First-principles data

formula, case, functional, remark, result
"Si(100)-(2×1), with one F on each dimer atom", "etch step (*Ge)(*Si)SiF2 + HF(g) → (*Si)SiF3 + *GeH (HF breaking the Si-Ge back bond; once the site has reacted with 1 F2; Ge in place of one of the site's Si neighbours), 1.18 nm² cell", rev-vdW-DF2//r2SCAN+rVV10, r2SCAN+rVV10 missed its lab check on barriers, "energy barrier from the adsorbed state 1.30 eV; TS energy relative to separated reactants 1.02 eV; transition-state energy relative to the final state, ETS − EFS 1.99 eV; highest overall barrier between any state and a later state on the energy profile 1.30 eV"
amorphous SiO2 (4.1 OH/nm²), "etch step (*O)SiF3 + CF2(g) → SiF3-CF2-*O (CF2 inserting into the Si-O back bond; once the site has reacted with 2 HF), at a site where one Si atom starts bonded to F at 1.56, F at 1.57, F at 1.57, O at 1.60 Å, 1.45 nm² cell", HSE06-D3(BJ)//r2SCAN+rVV10, "r2SCAN+rVV10 missed its lab check on barriers; one patch of a glass that a learned potential made; one site of one small amorphous model; the surface is metastable, as it has a lower form", "energy barrier from the adsorbed state 0.69 eV; TS energy relative to separated reactants 0.30 eV; transition-state energy relative to the final state, ETS − EFS 1.17 eV"